Calculated properties

GaInO4Zn [R3m], -1.5% uniaxial strain along [11-20] by optPBE-vdW -> V/N 12.2 Å^3/atom
I4MgNa2 [I4/mmm] by PET-MAD-S 1.6 (machine-learned potential) -> V/N 38.3 Å^3/atom